With PBEsol, we obtain for arsenic atoms randomly occupying iridium lattice sites in iridium (Ir) (Fm-3m) (defect-to-lattice-site ratio 12.0:100) a d_min(As–As) of 2.84 Å, a minimum interatomic distance r_min for As-Ir pairs of 2.50 Å and a d_min(Ir–Ir) of 2.58 Å.